Simulation summary

O vacancy with 2 N in place of 2 O beside it near the interface of amorphous HfO2 on amorphous In3GaZn2O8, 0.1 Å into the amorphous HfO2 from interface 1 / DFT-HSE06 (remark: one site in one model; shallow levels aren't counted; the defect moves or rebonds away from this site; includes a wider rearrangement of the stack) / energetically favored charge state with the Fermi level at the top of the valence band of amorphous In3GaZn2O8: 4 e / equilibrium charge state at EF = EC in a-In3GaZn2O8: 0.00 e